Computed values

compound	symmetry	case	method	remark	result
hexagonal hafnium bismuth nitride (Hf$_{2}$BiN)	#194	-	MS1	-	electronic DOS in a window of about ±0.2 eV centered on the Fermi energy 0.464 states/eV per atom
rhombohedral lead hafnium zirconium oxide (Pb$_{2}$HfZrO$_{6}$)	#146	-	LAK	-	calculated direct band gap 4.112 eV
orthorhombic intermetallic Pt$_{2}$Pd$_{2}$Zn	#71	-	DFT-r2SCAN	-	unit cell dimension a 2.778 Å; cell length b 3.856 Å; lattice parameter c 13.78 Å; density 15.04 g cm⁻³; mean nearest-neighbor separation 2.708 Å
tetragonal lithium zirconium sulfide (Li$_{4}$ZrS$_{4}$)	#121	-	DFT-HSE06	without LO-TO splitting	highest optical phonon frequency at Γ 461 cm⁻¹
tetragonal intermetallic ScZrRuCo	#99	-1.2% biaxial strain in the (100) plane	DFT-r2SCAN	-	electronic DOS in a window of about ±0.2 eV centered on the Fermi energy 0.408 states/eV per atom; strain energy 4.979 meV/atom; average in-plane stress (σ$_{xx}$ + σ$_{yy}$)/2 (tensile > 0) -4.104 GPa
tetragonal intermetallic Zr$_{3}$Zn$_{2}$In	#123	-	DFT-HSE06	-	second-order elastic constant C$_{33}$ 138.6 GPa; second-order elastic constant C$_{44}$ 74.50 GPa; polycrystalline Poisson's ratio ν (Hill average) 0.318; longitudinal wave velocity of the polycrystalline aggregate 4.655 km s⁻¹; polycrystalline shear wave velocity 2.407 km s⁻¹; Debye temperature from elastic wave velocities 297.5 K
Ru4CoNi5	P2/m	-	DFT-r2SCAN	doubtful	atomic volume 12.1 Å^3/atom
monoclinic GaB$_{3}$Sb$_{2}$As$_{2}$	#8	-	r2SCAN0	doubtful	calculated direct band gap 1.347 eV
SnSi4C3Ge2	Cm	-	PET-OMAD-S (machine-learned potential)	-	ΔE$_{f}$ 0.22 eV per atom
MgLuAlO4	Imma	-	r2SCAN+D3(BJ)	doubtful	hole effective mass (harmonic mean over directions) 1.902 mₑ
trigonal copper zirconium phosphide (Cu$_{2}$ZrP$_{2}$)	#164	-	r2SCAN+SOC	-	electronic DOS in a window of about ±0.2 eV centered on the Fermi energy 0.123 states/eV per atom
HfSn2GeO8	Cmm2	-	DFT-PBEsol	without LO-TO splitting	highest optical phonon frequency at Γ 770 cm⁻¹
Ag2Hg2P2Se7S	P1	-	DFT-PBEsol	doubtful	average ε$_{∞}$ 10.51; zero-frequency electronic refractive index (directional average) 3.241
LaScF6	Fm-3m	-	DFT-HSE06	-	calculated direct band gap 9.308 eV
rhombohedral In$_{5}$Ga$_{2}$P$_{3}$As$_{4}$	#160	-	DFT-PBEsol	-	lowest Γ-point phonon frequency excluding acoustic modes (imaginary reported as negative) 27.19 cm⁻¹; mean κ$_{lat}$ (T = 300 K) 12.92 W/(m·K); κ$_{L}$ perpendicular to c at 300 K 13.83 W/(m·K); c-axis lattice thermal conductivity at 300 K 11.08 W/(m·K); orientation-averaged phonon thermal conductivity at 300 K for isotopically pure material 12.97 W/(m·K)
Zn2SnSiN4	I-4	+2% biaxial strain in the (001) plane, other dimensions held	DFT-PBEsol	-	lowest Γ-point phonon frequency excluding acoustic modes (imaginary reported as negative) 154.4 cm⁻¹; average ε$_{∞}$ 6.516; zero-frequency electronic refractive index (directional average) 2.553